Calculated properties

formula; symmetry; system; functional; remark; result
La5Cu4P4O4Cl2; I4/mmm; structure optimized with r2SCAN; LAK; -; "ρ₀λ product along a (constant mean free path approximation) 36.1 ×10⁻¹⁶ Ω m²; resistivity–mean free path product for transport along c, constant-λ approximation 43000 ×10⁻¹⁶ Ω m²; ρ_0λ from the directionally averaged conductivity in the constant-mean-free-path approximation 54.1 ×10⁻¹⁶ Ω m²"
L12 YPd3; -; structure optimized with r2SCAN; r2SCAN; -; ρλ at constant λ 16.6 ×10⁻¹⁶ Ω m²
CaPdSi; P21/c; relaxed using the r2SCAN functional, b the shortest axis and c the longest; LAK; -; ρ_0λ from the directionally averaged conductivity in the constant-mean-free-path approximation 27.1 ×10⁻¹⁶ Ω m²
Cu3Au-type NbIr3; -; structure optimized with r2SCAN; PBEsol; -; ρλ at constant λ 12.1 ×10⁻¹⁶ Ω m²
B2 ScCd; Pm-3m; structure optimized with r2SCAN; r2SCAN + spin-orbit coupling; -; ρλ at constant λ 11.9 ×10⁻¹⁶ Ω m²
Nb2Be17; R-3m; structure optimized with r2SCAN; PBEsol; -; "ρ₀λ product along a (constant mean free path approximation) 15.8 ×10⁻¹⁶ Ω m²; resistivity–mean free path product for transport along c, constant-λ approximation 14.1 ×10⁻¹⁶ Ω m²; ρ_0λ from the directionally averaged conductivity in the constant-mean-free-path approximation 15.2 ×10⁻¹⁶ Ω m²"
LiIr3; Imm2; DFT-r2SCAN optimised structure, a_0 < c_0 < b_0; HSE06; -; "ρ₀λ product along a (constant mean free path approximation) 5.58 ×10⁻¹⁶ Ω m²; (ρ₀λ)_b, constant mean free path 11.4 ×10⁻¹⁶ Ω m²; resistivity–mean free path product for transport along c, constant-λ approximation 8.95 ×10⁻¹⁶ Ω m²; ρ_0λ from the directionally averaged conductivity in the constant-mean-free-path approximation 7.93 ×10⁻¹⁶ Ω m²"
Cu3Sn; P63/mmc; -; HSE06; not checked against measurements; "ρ₀λ product along a (constant mean free path approximation) 10.1 ×10⁻¹⁶ Ω m²; resistivity–mean free path product for transport along c, constant-λ approximation 9.84 ×10⁻¹⁶ Ω m²; ρλ averaged over directions at constant λ 9.98 ×10⁻¹⁶ Ω m²"
perovskite LaPdO3; -; r²SCAN meta-GGA geometry, axes labelled b, a, c from longest to shortest; r2SCAN + spin-orbit coupling; -; "ρ₀λ product along a (constant mean free path approximation) 13.8 ×10⁻¹⁶ Ω m²; (ρ₀λ)_b, constant mean free path 45.3 ×10⁻¹⁶ Ω m²; resistivity–mean free path product for transport along c, constant-λ approximation 15.4 ×10⁻¹⁶ Ω m²; ρ_0λ from the directionally averaged conductivity in the constant-mean-free-path approximation 18.8 ×10⁻¹⁶ Ω m²"
LuPt2Si2; I4/mmm; -; r2SCAN; "not checked against measurements; the lattice has imaginary phonons at 295 K in one or more functionals"; "ρ₀λ product along a (constant mean free path approximation) 12.7 ×10⁻¹⁶ Ω m²; resistivity–mean free path product for transport along c, constant-λ approximation 9.21 ×10⁻¹⁶ Ω m²; ρλ averaged over directions at constant λ 11.2 ×10⁻¹⁶ Ω m²"
PtIn; C2/m; r2SCAN-relaxed structure, b < c < a; r2SCAN + spin-orbit coupling; -; ρ_0λ from the directionally averaged conductivity in the constant-mean-free-path approximation 16.7 ×10⁻¹⁶ Ω m²
LiBi; P4/mmm; -; PBEsol; not checked against measurements; "ρ₀λ product along a (constant mean free path approximation) 8.38 ×10⁻¹⁶ Ω m²; resistivity–mean free path product for transport along c, constant-λ approximation 14.6 ×10⁻¹⁶ Ω m²; ρλ averaged over directions at constant λ 9.77 ×10⁻¹⁶ Ω m²"
TaH2; Fm-3m; structure optimized with r2SCAN; PBEsol; -; ρλ at constant λ 7.24 ×10⁻¹⁶ Ω m²
LuIrSn; P-62m; r2SCAN structure; r2SCAN + spin-orbit coupling; -; "ρ₀λ product along a (constant mean free path approximation) 28.9 ×10⁻¹⁶ Ω m²; resistivity–mean free path product for transport along c, constant-λ approximation 11.8 ×10⁻¹⁶ Ω m²; ρ_0λ from the directionally averaged conductivity in the constant-mean-free-path approximation 19.5 ×10⁻¹⁶ Ω m²"
L12 NbZn3; Pm-3m; structure optimized with r2SCAN; r2SCAN; -; ρλ at constant λ 15.0 ×10⁻¹⁶ Ω m²
Pd5InP; P4/mmm; structure optimized with r2SCAN; r2SCAN; -; "ρ₀λ product along a (constant mean free path approximation) 36.2 ×10⁻¹⁶ Ω m²; resistivity–mean free path product for transport along c, constant-λ approximation 22.1 ×10⁻¹⁶ Ω m²; ρ_0λ from the directionally averaged conductivity in the constant-mean-free-path approximation 29.9 ×10⁻¹⁶ Ω m²"